crystal	space group	system	method	WF [eV]
(1 1 0)-oriented orthorhombic Co4NiRu surface	Amm2, no. 38	film 6.4 angstroms in thickness	HSE06	4.41